| Compound | Symmetry | Theory | Average volume per atom [Å^3/atom] |
|---|---|---|---|
| Na8Mg3InPb4 | P-6m2 | GGA-PBE | 30.1 |
| ZrPtSi2 | Pmc21 | GGA-PBEsol | 16.2 |